Mg$_{2}$NiO$_{3}$ [#71] by r2SCAN+U => electrons per atom (filled shells, Ni 3d) 8.2, band centre from the valence band top (filled shells, Ni 3d) -2.60 eV, electrons per atom (filled shells, O 2p) 5.4, band centre from the valence band top (filled shells, O 2p) -2.68 eV
VRh$_{6}$Ga [#123] by r²SCAN => electrons per atom (filled shells, Ga 4p) 2.1, band centre from the Fermi level (filled shells, Ga 4p) -3.94 eV